crystal, case, theory, remark, a [angstrom], cell length c [angstrom]
"layered hexagonal phase of GaN with an indium cation fraction of 16.7%, constrained to stay flat", "σ = 0, single SQS configuration, Ga40In8N48", LDA, not checked against measurements, 3.343, 4.744